amorphous In-Ga-Zn oxide (In:Ga:Zn = 1:3:2), Ga atom (bonded to 5 O; to 4 O without the defect; 3.78 Å from the defect) at interstitial H (charge -1; as H on metal; nearest metals Zn at 1.7 Å, Zn at 1.7 Å, Zn at 2.4 Å, Zn at 3.1 Å and In at 3.1 Å) by r2SCAN (remark: such values missed their lab check; a learned potential made the glass; usually not the lowest form at this charge) => C_Q(⁷¹Ga) 9.6 MHz, EFG asymmetry parameter η 0.89
a-In–Ga–Zn–O with cation ratio In:Ga:Zn = 3:1:2, Ga atom (bonded to 4 O at 1.84 to 1.87 Å), quenched sample no. 6, free of defects by r²SCAN with semicore states (remark: such values missed their lab check; a learned potential made the glass) => C_Q(⁷¹Ga) 9.3 MHz
a-In–Ga–Zn–O with cation ratio In:Ga:Zn = 1:3:6, Ga atom (bonded to 4 O; 2.07 Å from the defect) at an O vacancy (charge +2; the missing O was bonded to 1 Ga and 3 Zn; nearest metals Ga at 2.1 Å, Zn at 2.4 Å, Zn at 2.4 Å, Zn at 2.6 Å and Zn at 2.9 Å) by r2SCAN (remark: such values missed their lab check; a learned potential made the glass; includes a lasting rearrangement of the glass) => C_Q(⁷¹Ga) 19.7 MHz, EFG asymmetry parameter η 0.54
a-In–Ga–Zn–O with cation ratio In:Ga:Zn = 1:2:1, Ga atom (bonded to 4 O; 3.89 Å from the defect) at an O vacancy (charge 0; the missing O was bonded to 2 Ga and 1 Zn; nearest metals Zn at 1.6 Å, Ga at 1.6 Å, Ga at 1.6 Å, Ga at 3.1 Å and Ga at 3.3 Å) by HSE06 on r²SCAN geometries (remark: such values missed their lab check; a learned potential made the glass; the sign means little, as η is near 1) => C_Q(⁷¹Ga) 12.8 MHz
amorphous In-Ga-Zn oxide (In:Ga:Zn = 2:1:1), Ga atom (bonded to 4 O; 2.81 Å from the defect) at an O vacancy (charge 0; the missing O was bonded to 1 In and 2 Ga; nearest metals In at 1.5 Å, Ga at 1.7 Å, Ga at 2.8 Å, Zn at 3.2 Å and Zn at 3.3 Å) by HSE06 on r²SCAN geometries (remark: such values missed their lab check; a learned potential made the glass; the sign means little, as η is near 1) => C_Q(⁷¹Ga) -14.3 MHz
amorphous ternary oxide containing gallium and zinc in a mole ratio of 2 to 1, Ga atom (bonded to 4 O; 3.31 Å from the defect) at interstitial H (charge -1; as H on metal; nearest metals Ga at 1.6 Å, Ga at 2.1 Å, Ga at 2.9 Å, Zn at 3.1 Å and Zn at 3.2 Å) by LAK on r²SCAN geometries (remark: such values missed their lab check; a learned potential made the glass; usually not the lowest form at this charge; includes a lasting rearrangement of the glass) => C_Q(⁷¹Ga) 16.7 MHz
amorphous InGaZnO$_{4}$ cooled from the melt at 270 K/ps, Ga atom (bonded to 4 O; 3.82 Å from the defect) at interstitial H (charge +1; as a hydroxyl; nearest metals Ga at 2.5 Å, Zn at 2.5 Å, Ga at 2.7 Å, Ga at 3.4 Å and In at 3.4 Å) by r2SCAN (remark: such values missed their lab check; a learned potential made the glass) => C_Q(⁷¹Ga) -23.5 MHz, EFG asymmetry parameter η 0.48
a-In–Ga–Zn–O with cation ratio In:Ga:Zn = 1:4:1, Ga atom (bonded to 5 O; 2.83 Å from the defect) at an O vacancy holding one H (charge +1; as H on metal; the missing O was bonded to 3 Ga; nearest metals Ga at 1.8 Å, Ga at 2.3 Å, Ga at 2.8 Å, Ga at 3.0 Å and Ga at 3.1 Å) by HSE06 on r²SCAN geometries (remark: such values missed their lab check; a learned potential made the glass) => C_Q(⁷¹Ga) -15.6 MHz
amorphous ternary oxide containing gallium and zinc in a mole ratio of 1 to 2, Ga atom (bonded to 4 O; 3.87 Å from the defect) at an O vacancy (charge +2; the missing O was bonded to 1 Ga and 2 Zn; nearest metals Zn at 2.5 Å, Zn at 2.5 Å, Ga at 2.9 Å, Ga at 3.1 Å and Ga at 3.4 Å) by LAK on r²SCAN geometries (remark: such values missed their lab check; a learned potential made the glass; includes a lasting rearrangement of the glass) => C_Q(⁷¹Ga) -21.9 MHz
a-In–Ga–Zn–O with cation ratio In:Ga:Zn = 2:1:2, Ga atom (bonded to 4 O at 1.79 to 1.91 Å), quenched sample no. 3, free of defects by HSE06 on r²SCAN geometries (remark: such values missed their lab check; a learned potential made the glass) => C_Q(⁷¹Ga) -26.2 MHz
amorphous ternary oxide containing indium and gallium in a mole ratio of 1 to 1, Ga atom (bonded to 5 O; to 6 O without the defect; 3.37 Å from the defect) at an O vacancy holding one H (charge -1; as H on metal; the missing O was bonded to 3 In and 1 Ga; nearest metals In at 2.0 Å, Ga at 2.1 Å, In at 2.2 Å, In at 2.4 Å and Ga at 3.2 Å) by HSE06 on r²SCAN geometries (remark: such values missed their lab check; a learned potential made the glass; it may ionize in a larger cell; metals trap two of the electrons, and in HSE06 such forms are almost never as stable as charge +1) => C_Q(⁷¹Ga) 17.2 MHz
amorphous form of Ga$_{2}$O$_{3}$, Ga atom (bonded to 5 O; to 4 O without the defect; 3.53 Å from the defect) at an O vacancy (charge +2; the missing O was bonded to 3 Ga; nearest metals Ga at 2.6 Å, Ga at 2.8 Å, Ga at 2.8 Å, Ga at 3.0 Å and Ga at 3.2 Å) by LAK on r²SCAN geometries (remark: such values missed their lab check; a learned potential made the glass) => C_Q(⁷¹Ga) 14.5 MHz
a-In–Ga–Zn–O with cation ratio In:Ga:Zn = 2:2:1, Ga atom (bonded to 5 O at 1.85 to 2.10 Å), quenched sample no. 1, free of defects by r²SCAN with semicore states (remark: such values missed their lab check; a learned potential made the glass) => C_Q(⁷¹Ga) 13.7 MHz
amorphous In-Ga-Zn oxide (In:Ga:Zn = 1:1:2), Ga atom (with a share of the trapped electrons; neighbours O at 1.83, 1.85 and 1.87 Å; nearest metal Ga at 2.56 Å; 1.56 Å from the defect) at an O vacancy (charge 0; the missing O was bonded to 1 In and 2 Ga; nearest metals Ga at 1.5 Å, Ga at 1.6 Å, In at 2.3 Å, Zn at 3.1 Å and Ga at 3.4 Å) by HSE06 on r²SCAN geometries (remark: such values missed their lab check; a learned potential made the glass; the sign means little, as η is near 1) => C_Q(⁷¹Ga) 8.6 MHz, EFG asymmetry parameter η 0.97
amorphous ternary oxide containing indium and gallium in a mole ratio of 1 to 5, Ga atom (bonded to 4 O; to 6 O without the defect; 2.00 Å from the defect) at an O vacancy (charge +2; the missing O was bonded to 2 In and 2 Ga; nearest metals Ga at 2.0 Å, In at 2.4 Å, In at 3.0 Å, Ga at 3.1 Å and In at 3.3 Å) by LAK on r²SCAN geometries (remark: such values missed their lab check; a learned potential made the glass; includes a lasting rearrangement of the glass) => C_Q(⁷¹Ga) -38.6 MHz
amorphous ternary oxide containing gallium and zinc in a mole ratio of 1 to 5, Ga atom (bonded to 4 O; 3.78 Å from the defect) at an O vacancy holding one H (charge +1; as H on metal; the missing O was bonded to 4 Zn; nearest metals Zn at 1.8 Å, Zn at 1.9 Å, Zn at 1.9 Å, Zn at 2.7 Å and Ga at 3.8 Å) by HSE06 on r²SCAN geometries (remark: such values missed their lab check; a learned potential made the glass) => C_Q(⁷¹Ga) 30.9 MHz